[B3LYP-D4/C-PCM with no outer waters] [TiO(C₂H₄O₂)(OH)₂]²⁻ in aqueous solution, distorted square pyramidal, singlet, ligand bound by 2 alcohol O; ligand, in any protonation state: ethylene glycol: oxygen–hydrogen bond length for the most positive hydrogen = 0.968 angstrom, zero-point vibrational energy = 237.0 kJ/mol, titanium coordination number (CN) = 5
[B3LYP-D4/C-PCM with no outer waters] aqueous-phase [Fe(C₉H₆NO)(H₂O)₄]2+, octahedral, sextet, ligand bound by 1 phenolic O and 1 ring N; ligand, in any protonation state: 8-hydroxyquinolinate (remark: a ligand is largely a radical, so the oxidation state is only formal): oxygen–hydrogen bond length for the most positive hydrogen = 0.972 angstrom, zero-point vibrational energy = 597.0 kJ/mol, iron coordination number (CN) = 6
[B3LYP-D4/C-PCM with no outer waters] aqueous [Pb(C₅H₇O₂)(OH)] complex, distorted trigonal pyramidal, singlet, ligand bound by 2 carbonyl O; ligand, in any protonation state: acetylacetonate: oxygen–hydrogen bond length for the most positive hydrogen = 0.970 angstrom, zero-point vibrational energy = 320.8 kJ/mol, lead coordination number (CN) = 3
[B3LYP-D4/C-PCM with no outer waters] aqueous [Rh(NH₃)₅(H₂O)]³⁺ ion, octahedral, S = 0: oxygen–hydrogen bond length for the most positive hydrogen = 0.973 angstrom, zero-point vibrational energy = 592.0 kJ/mol, rhodium coordination number (CN) = 6
[B3LYP-D4/C-PCM with no outer waters] aqueous [TeO2(C2H4NO2)2(OH)]⁻, distorted octahedral, singlet, ligand bound by 2 amine N and 1 carboxyl O; ligand, in any protonation state: glycinate: oxygen–hydrogen bond length for the most positive hydrogen = 0.975 angstrom, zero-point vibrational energy = 419.5 kJ/mol, tellurium coordination number (CN) = 6
[B3LYP-D4/C-PCM with no outer waters] aqueous [Sb(C2H3O2)(OH)5]⁻, octahedral, singlet, ligand bound by 1 carboxyl O; ligand, in any protonation state: acetate: oxygen–hydrogen bond length for the most positive hydrogen = 0.971 angstrom, zero-point vibrational energy = 308.0 kJ/mol, antimony coordination number (CN) = 6
[B3LYP-D4/C-PCM with no outer waters] aqueous [WO3(C9H6NO)(OH)]²⁻, distorted octahedral, singlet, ligand bound by 1 phenolic O and 1 ring N; ligand, in any protonation state: 8-hydroxyquinolinate: oxygen–hydrogen bond length for the most positive hydrogen = 0.967 angstrom, zero-point vibrational energy = 397.6 kJ/mol, tungsten coordination number (CN) = 6
[B3LYP-D4/C-PCM with no outer waters] aqueous [WO(C₄H₄O₆)(OH)(H₂O)] complex, distorted square pyramidal, doublet, ligand bound by 1 alcohol O and 1 carboxyl O, protonated at alcohol O and carboxyl O; ligand, in any protonation state: L-tartrate: oxygen–hydrogen bond length for the most positive hydrogen = 0.974 angstrom, zero-point vibrational energy = 354.2 kJ/mol, tungsten coordination number (CN) = 5
[B3LYP-D4/C-PCM with no outer waters] aqueous [Au(NO3)2(H2O)2]⁺, square planar, singlet, ligand bound by 2 O; ligand, in any protonation state: nitrate: oxygen–hydrogen bond length for the most positive hydrogen = 0.980 angstrom, zero-point vibrational energy = 220.7 kJ/mol, gold coordination number (CN) = 4
[B3LYP-D4/C-PCM with no outer waters] aqueous [Ce(C2O4)2(OH)(H2O)2]²⁻, distorted capped trigonal prismatic, doublet, ligand bound by 4 carboxyl O; ligand, in any protonation state: oxalate: oxygen–hydrogen bond length for the most positive hydrogen = 0.971 angstrom, zero-point vibrational energy = 285.0 kJ/mol, cerium coordination number (CN) = 7